Calculated properties

unsupported (-111) nanosheet comprising 6 cationic layers of m-ZrO2 (P21/c), 2-by-1 cell, both faces clean / r²SCAN+rVV10 (remark: not checked against measurements; the k-mesh can miss a band edge) / energy from the valence band maximum to the vacuum level (average of both surfaces) 6.85 eV / electron affinity averaged over both surfaces 2.96 eV / theoretical band gap Eg (counting any surface states) 3.9 eV
unsupported 8-cation-layer HfO2 (112) slab cleaved from the tetragonal P42/nmc phase, indices for (a, b, c) = (3.6, 3.6, 5.2) Å, 3 H2O(ads) per 36 Å² on each side / r²SCAN+rVV10 (remark: the same calculation in HSE06 missed its lab check; it may have no barrier to the lower form; some molecules are loosely bound and turn easily; sensitive to the arrangement of H; only metastable; the k-mesh can miss a band edge) / ionization energy from the bulk VBM averaged over both surfaces 6.28 eV
a free-standing (001) film of 4 cation layers cut from polar orthorhombic (Pca21) Hf0.5Zr0.5O2, polar axis c, Hf and Zr in alternate planes, 1×2 cell, with 1 × (O²⁻ added on the positive face and O²⁻ taken off on the negative face) per 53 Å² cell / HSE06 on r²SCAN+rVV10 geometries (remark: this method missed its lab check; it may have no barrier to the lower form; only metastable; the k-mesh can miss a band edge) / IP (bulk VBM, P⁺ surface) 9.25 eV / ionization energy (IE) from the bulk VBM at the face with negative polarization charge 8.42 eV